Calculated properties

| Formula | Symmetry | Method | K0 [GPa] |
|---|---|---|---|
| Na4MnO4 | P-1 | r²SCAN+U | 59 |
| orthorhombic Ba3Pd2Zn3 | Cmcm, orthorhombic | PBEsol | 38 |
| cubic Au4Al | P2_13, cubic | r2SCAN | 143 |
| monoclinic Al5As3Se3 | Cm, monoclinic | r²SCAN+rVV10 | 55 |
| Ce5Zr3O16 | C222 | r2SCAN | 165 |
| chalcopyrite magnesium silicon arsenide | - | r²SCAN+rVV10 | 67 |
| orthorhombic NdThCo4 | Pmmm, orthorhombic | r2SCAN | 105 |
| rhombohedral Ta2Nb2Ru | R-3m, rhombohedral | r2SCAN | 221 |
| trigonal PbMnTeO6 | P312, trigonal | r²SCAN+U | 111 |
| tetragonal Be2GeSiP4 | I-4, tetragonal | r²SCAN+rVV10 | 97 |
| hexagonal Ti2MoB6 | P6/mmm, hexagonal | r2SCAN | 282 |
| orthorhombic ScVO3 | Ibca, orthorhombic | r²SCAN+U | 195 |
| tetragonal HfCo2Al5 | I4/mmm, tetragonal | r2SCAN | 137 |
| monoclinic ScHf3Si4 | Pm, monoclinic | r2SCAN | 146 |
| hexagonal PtGa | P6_3/mmc, hexagonal | PBEsol | 160 |
| tetragonal Ga2AlSb3 | I-4m2, tetragonal | r2SCAN | 54 |